Simulation summary

| Compound | Space group | Case | Theory | Remark | Result |
|---|---|---|---|---|---|
| the gas-phase dissociative ionization e⁻ + AlCl(PH3) → Al(PH3) + Cl⁺ + 2 e⁻ | - | - | PBE0-D3(BJ)//ωB97X-D3(BJ) | not checked against measurements | thermochemical threshold at 0 K 17.80 eV |
| clean (100)-oriented TiN surface | - | reaction [C5H4N]* + Ru(EtCp)(dmpd) → dmpd* + [C5H4N]Ru(EtCp)* (Ru(EtCp)(dmpd) = (2,4-dimethylpentadienyl)(ethylcyclopentadienyl)ruthenium) at a full inhibitor layer of pyridine (bound by pyridine → C5H4N* + ½ H2; 4.5 per nm²), less one molecule per cell,, 1.78 nm² slab cell, gas phase at 10 Pa | transition-state theory on optB88-vdW//r²SCAN+rVV10 | not checked against measurements; a structure isn't fully relaxed; from a constrained structure, not a true saddle; its electronic state is in doubt; the final products' energy is unknown; with estimated vibrations | log10(r_net / s⁻¹) per site at 150 °C, competing reactions neglected -72.2; log10(r_net / s⁻¹) per site at 250 °C, competing reactions neglected -58.7; log10(r_net / s⁻¹) per site at 350 °C, competing reactions neglected -49.5 |
| gas-phase reaction GeMe3(CF3) → GeMe3 + CF3 | - | - | a collision-limit estimate on ωB97M(2)//PBE0-D3(BJ) | not checked against measurements | log10 of the upper-bound first-order rate constant (s⁻¹) in the high-pressure limit at 200 °C -19.3; log10 of the upper-bound first-order rate constant (s⁻¹) in the high-pressure limit at 300 °C -12.6; log10 of the upper-bound first-order rate constant (s⁻¹) in the high-pressure limit at 400 °C -7.8 |
| NiSi₂P₃ | Imm2 | DFT-r2SCAN optimised structure, a_0 < c_0 < b_0 | r²SCAN | - | product of bulk resistivity and electron mean free path for current along a, with constant mean free path 18.2 ×10⁻¹⁶ Ω m²; b-axis ρ₀λ figure of merit in the constant-mean-free-path approximation 66.3 ×10⁻¹⁶ Ω m²; ρ₀λ product along c (constant mean free path approximation) 64.3 ×10⁻¹⁶ Ω m²; ρλ (constant λ, from direction-averaged σ) 35.0 ×10⁻¹⁶ Ω m² |
| chlorine at a Σ5 coincidence-site-lattice symmetric tilt boundary in fcc Rh, (310) plane and [001] tilt axis | - | substitutional solute on the Rh site, 1.09 atoms nm⁻² | PBEsol + Landauer transport | the same calculation in r2SCAN missed its lab check on pure metals' clean boundaries; the solute changed the boundary's structure; may not be converged | excess specific resistance relative to the clean boundary -0.024 fΩ m²; specific resistance 0.520 fΩ m²; average reflection probability R 55.0 %; area-normalized Landauer conductance 1.058 ×10¹⁵ S/m² |
| β-Ga₂O₃ | - | complex of a lithium-on-gallium substitution and a chlorine-on-oxygen substitution, ground-state structure at each charge state q | r²SCAN | the supercell may bias an open shell's anisotropy; not checked against measurements | strain derivative of the formation energy in charge state 0 under tensile biaxial strain in the (001) plane -162 meV/%; strain derivative of the defect formation energy under uniaxial tension along [100], charge state 0 -46 meV/% |
| Ca₃Pd | Pnma | relaxed using the r2SCAN functional, c the shortest axis and b the longest | LAK | - | Sharvin conductance per unit area through the (111) plane 0.293 ×10¹⁵ S/m² |
| O vacancy close to the interface between SiO₂ and 4H-SiC(11-20) | - | 2-coordinated site (all Si) in amorphous SiO₂, 2.0 Å away from interface 1 | HISS | one site in one model; the same calculation in HSE06 missed its lab check | effective electron correlation energy, U_eff, of the defect in charge state +1 0.03 eV |
| a 3-atom Al cluster on monolayer 1T-PtSe2 | - | - | r²SCAN+rVV10 | this method missed its lab check; reactions weren't searched for, so a lower one may exist | energy difference E(surface bonds broken) − E(lowest intact form) -3.42 eV |
| dissociation of adsorbed CH₃CH₂CH₂CH₃ into adsorbed CH₃CH₂CH₂CH₂ and adsorbed H on the Si-terminated (021) surface of C49-TiSi₂ (indexed with a < c < b) | - | - | optB88-vdW//rev-vdW-DF2 | not checked against measurements | surface reaction energy ΔE, each adsorbate in its own cell -0.42 eV |
| LiGe | I4₁/amd | geometry optimized at the r²SCAN level | LAK | - | mean Fermi velocity v_F 8.97 ×10⁵ m/s |
| isolated neutral Si–K atom pair | - | collision treated classically, repulsive wall only, lowest state found, as a function of relative translational energy | scalar-relativistic PBE0 | not checked against measurements | transport cross section at 100 eV 3.40 Å²; transport cross section at 300 eV 1.82 Å²; transport cross section at 1000 eV 0.781 Å²; transport cross section at 3000 eV 0.334 Å² |
| fluorinated monoclinic ZrO2(-111), with 18.0 F per nm² | - | reaction Zr* + 4 F* + 3 HBr(g) → Zr vacancy + ZrFBr3(g) + 3 HF(g) at a top Zr atom (originally bonded to already come out onto the surface, 6.4 Å from its site, and has 6 F), in a rebuilt form of the surface, 1.33 nm² cell | HSE06-D3(BJ)//r²SCAN+rVV10 | r2SCAN+rVV10 missed its lab check on which materials etch; the surface has many rebuilt forms, and lower ones may exist; the surface is metastable, as it has a lower form | energy of the overall reaction per atom removed 2.79 eV |
| surface-bound SiH on the Si-terminated (112) plane of tetragonal-phase WSi₂ | - | surface cell area 1.24 nm² | rev-vdW-DF2 | not checked against measurements; at best metastable in rev-vdW-DF2 | adsorbate formation energy averaged over the layer, 14.5 nm⁻², with chemical potentials set by SiH₄(g) and H₂(g) 0.14 eV |
| CH₂I + Br⁺ + 2e⁻ channel in the electron ionization of gas-phase CH₂BrI | - | - | B2GP-PLYP-D3(BJ)//ωB97X-D3(BJ) | this method's mean absolute error is over its lab check's limit | thermochemical threshold at 0 K 14.36 eV |
| an isolated pair of neutral P and Hf atoms | - | lowest electronic state found, spin-unrestricted | scalar-relativistic r²SCAN | - | number of spin-up minus spin-down electrons with the atoms 0.6 Å apart 1; number of spin-up minus spin-down electrons with the atoms 0.7 Å apart 1; number of spin-up minus spin-down electrons with the atoms 0.8 Å apart 1; number of spin-up minus spin-down electrons with the atoms 0.9 Å apart 1; number of spin-up minus spin-down electrons with the atoms 1 Å apart 3; number of spin-up minus spin-down electrons with the atoms 1.1 Å apart 3 |
| diamond cubic Si | Fd-3m | complex of substitutional boron and substitutional aluminum, charge -1, spin 1/2, about C3v symmetry, nucleus: Si with 4 Si at 2.36 to 2.40 Å, 3.61 Å from the atom with the most spin, mean of 3 alike | HSE06 | probably depends on the cell's size | Voronoi spin population of the atom 0.046 electrons; s-orbital spin population in the atom's PAW sphere 0.003 electrons; site-projected net spin of p character (PAW sphere) 0.020 electrons; d-orbital spin population in the atom's PAW sphere 0.001 electrons |
| aqueous Si–N hydrolysis of the SiH(OH)₂-NHSiH₃ cluster model of SiN_x with water as the attacking species | - | adduct-free direct route in pure H₂O, 3 explicit waters in addition to the reactants | r²SCAN-D4/SMD//B3LYP-D4 | this method missed its lab check | Gibbs free energy of the reactant complex relative to the separated reactants at 25 °C 9.0 kJ/mol; ΔG‡ relative to separated reactants (Si–O forming, Si–N breaking, 3 H transfers, 25 °C) 70.7 kJ/mol; free energy of the product complex with respect to the isolated reactants at 25 °C -25.7 kJ/mol |
| gas-phase dissociation Ta(NEt)F3 → TaF3 + NEt | - | - | ωB97M-V//ωB97X-D3(BJ) | not checked against measurements | bond dissociation energy D_0 5.63 eV |
| wurtzite GaN | - | nickel interstitial, defect density 1e20 cm-3, +2 charge state, 2 unpaired spins, electron-phonon scattering not included | HSE06 (partly with r²SCAN force constants) + T-matrix and Boltzmann transport | the same calculation in r2SCAN missed its lab check on dopants that give free carriers; the defect's scattering is probably a little low; leaves out scattering by the defect's spin or reorientation | 300 K lattice thermal conductivity k_⊥c 126 W/(m·K); c-axis lattice thermal conductivity κ_L at room temperature 116 W/(m·K) |
| F-loss channel forming NbO⁻ in DEA to gaseous NbOF | - | - | B2GP-PLYP-D3(BJ)//ωB97X-D3(BJ) | not checked against measurements; spin-contaminated | thermochemical threshold at 0 K 4.77 eV |
| substitutional F at the O site in low-density amorphous InGaZnO₄ (ρ = 5.53 g/cm³) | - | O site originally coordinated by two Ga at 1.81 and 1.90 Å and one In at 2.14 Å | HISS | a learned potential made the glass; not checked against measurements; one site in one model; includes a lasting rearrangement of the glass | charge-state transition level (+1/−1) under the CBM -0.57 eV |
| N vacancy with added H near the interface of pseudomorphic Al0.25Ga0.75N on GaN(0001) | - | depth 1.6 Å in the GaN, Ga-polar (0001) face against Al₀.₂₅Ga₀.₇₅N, interface 1 | r²SCAN | one site in one model; the passivant doesn't stay bonded at the defect; the same calculation in HSE06 missed its lab check | +2/0 CTL relative to the GaN VBM 1.68 eV |
| AlFCl + F⁺ + 2e⁻ channel in the electron ionization of gas-phase AlF₂Cl | - | - | B2GP-PLYP-D3(BJ)//ωB97X-D3(BJ) | not checked against measurements | thermochemical threshold at 0 K 23.94 eV |